Calculated properties

GaAlS2Se [Cm], neutral Al vacancy, 30-atom cell, from the pure elements by r²SCAN+D3(BJ)-ATM → E_form 5.54 eV
Ni3Sn [P6_3/mmc, hexagonal], gallium-for-tin substitution, 1 in 6 by DFT-r2SCAN → DOS near E_F (about ±0.4 eV) 0.852 states/eV per atom
AgGaS2 [I4/mcm] by DFT-HSE06 → median optical transition energy 6.446 eV
NbWMo [I4mm, tetragonal], (110)-oriented surface, 11.2 Å film by r²SCAN+SOC (remark: doubtful) → DOS near E_F (about ±0.2 eV) 0.635 states/eV per atom